Calculated properties

Formula & Symmetry & System & Theory & Ionization potential [eV] \\
\hline
monoclinic SnZrBr₆ & C2/m & nanosheet, number of layers: 2 & HSE06+D3 & 6.79 \\
RhSbSe4 & C2/m & sheet, 1 layer & N12 & 5.28 \\